First-principles data

r2SCAN run on thallium(I) dihydrogen phosphite [Pna2_1, No. 33] (remark: signs depend on the cell's orientation) finished: piezoelectric charge constant (d15) = -4.7 pC/N, piezoelectric charge constant (d24) = -10.3 pC/N, piezoelectric charge constant (d31) = 1.3 pC/N, piezoelectric charge constant (d32) = 9.2 pC/N, piezoelectric charge constant (d33) = -5.6 pC/N
r2SCAN run on Sc3InS6 [R3, No. 146] (remark: signs depend on the cell's orientation) finished: piezoelectric charge constant (d11) = 1.1 pC/N, piezoelectric charge constant (d14) = -1.4 pC/N, piezoelectric charge constant (d15) = 3.2 pC/N, piezoelectric charge constant (d22) = 0.8 pC/N, piezoelectric charge constant (d31) = 1.6 pC/N, piezoelectric charge constant (d33) = -2.2 pC/N
r2SCAN run on BaLaZnNbO6 [P1, No. 1] (remark: signs depend on the cell's orientation) finished: piezoelectric charge constant (d21) = -4.2 pC/N, piezoelectric charge constant (d22) = 9.4 pC/N, piezoelectric charge constant (d23) = 0.1 pC/N, piezoelectric charge constant (d24) = -9.2 pC/N, piezoelectric charge constant (d25) = -1.3 pC/N, piezoelectric charge constant (d26) = -2.5 pC/N
r²SCAN+U and HSE06 run on Ni2ZrSnO6 [R3] (remark: signs depend on the cell's orientation) finished: piezoelectric charge constant (d11) = -0.9 pC/N, piezoelectric charge constant (d14) = -0.9 pC/N, piezoelectric charge constant (d15) = 5.1 pC/N, piezoelectric charge constant (d22) = 1.8 pC/N, piezoelectric charge constant (d31) = 0.7 pC/N, piezoelectric charge constant (d33) = -3.3 pC/N
r²SCAN+U and HSE06 run on LaFeIrO6 [P312, No. 149] (remark: signs depend on the cell's orientation) finished: piezoelectric charge constant (d14) = -11.7 pC/N, piezoelectric charge constant (d22) = -1.7 pC/N
r²SCAN+rVV10 and r²SCAN run on ordered CdTe0.75Se0.25 [R3m, No. 160] (remark: signs depend on the cell's orientation) finished: piezoelectric charge constant (d15) = 3.6 pC/N, piezoelectric charge constant (d22) = -2.0 pC/N, piezoelectric charge constant (d31) = 1.5 pC/N, piezoelectric charge constant (d33) = -3.6 pC/N
r2SCAN run on Mg2ZnMoN4 [I-42m, No. 121] (remark: signs depend on the cell's orientation) finished: piezoelectric charge constant (d14) = -4.8 pC/N, piezoelectric charge constant (d36) = -3.9 pC/N
r²SCAN+rVV10 and r²SCAN run on SrAg2SiSe3S [P1] (remark: signs depend on the cell's orientation) finished: piezoelectric charge constant (d11) = 1.6 pC/N, piezoelectric charge constant (d12) = -2.0 pC/N, piezoelectric charge constant (d13) = 3.2 pC/N, piezoelectric charge constant (d14) = -1.3 pC/N, piezoelectric charge constant (d15) = 13.4 pC/N, piezoelectric charge constant (d16) = 4.3 pC/N
r²SCAN+rVV10 and r²SCAN run on Ga4SnSe7 [Pc, No. 7] (remark: signs depend on the cell's orientation) finished: piezoelectric charge constant (d31) = -1.2 pC/N, piezoelectric charge constant (d32) = 4.1 pC/N, piezoelectric charge constant (d33) = -2.5 pC/N, piezoelectric charge constant (d35) = -9.8 pC/N
r²SCAN+U and HSE06 run on BaLaMnNbO6 [P1, No. 1] (remark: signs depend on the cell's orientation) finished: piezoelectric charge constant (d31) = 3.1 pC/N, piezoelectric charge constant (d32) = -1.2 pC/N, piezoelectric charge constant (d33) = -6.9 pC/N, piezoelectric charge constant (d34) = 10.2 pC/N, piezoelectric charge constant (d35) = 1.1 pC/N, piezoelectric charge constant (d36) = 1.4 pC/N
r²SCAN+rVV10 and r²SCAN run on Bi4Te5S [Cm] (remark: signs depend on the cell's orientation) finished: piezoelectric charge constant (d11) = -10.9 pC/N, piezoelectric charge constant (d12) = 0.0 pC/N, piezoelectric charge constant (d13) = 1.7 pC/N, piezoelectric charge constant (d15) = -0.7 pC/N, piezoelectric charge constant (d24) = 20.0 pC/N, piezoelectric charge constant (d26) = -30.6 pC/N
r2SCAN run on B3 zinc(II) oxide (remark: signs depend on the cell's orientation) finished: piezoelectric charge constant (d14) = 12.8 pC/N
r²SCAN+rVV10 and r²SCAN run on KSmGeSe4 [P2_1, No. 4] (remark: signs depend on the cell's orientation) finished: piezoelectric charge constant (d14) = 0.9 pC/N, piezoelectric charge constant (d16) = -2.4 pC/N, piezoelectric charge constant (d21) = 1.7 pC/N, piezoelectric charge constant (d22) = 4.9 pC/N, piezoelectric charge constant (d23) = -4.3 pC/N, piezoelectric charge constant (d25) = 2.4 pC/N
r²SCAN and HSE06 run on Gd3MgAlS7 [P6_3, No. 173] (remark: signs depend on the cell's orientation) finished: piezoelectric charge constant (d14) = 0.5 pC/N, piezoelectric charge constant (d15) = 1.4 pC/N, piezoelectric charge constant (d31) = 3.2 pC/N, piezoelectric charge constant (d33) = -13.6 pC/N
r2SCAN run on GaAlO3 [R32, No. 155] (remark: signs depend on the cell's orientation) finished: piezoelectric charge constant (d11) = -1.0 pC/N, piezoelectric charge constant (d14) = 0.4 pC/N
r2SCAN run on K2NdP5O15 [Cc] (remark: signs depend on the cell's orientation) finished: piezoelectric charge constant (d11) = -4.9 pC/N, piezoelectric charge constant (d12) = 2.4 pC/N, piezoelectric charge constant (d13) = 2.4 pC/N, piezoelectric charge constant (d15) = -0.8 pC/N, piezoelectric charge constant (d24) = 1.6 pC/N, piezoelectric charge constant (d26) = 3.3 pC/N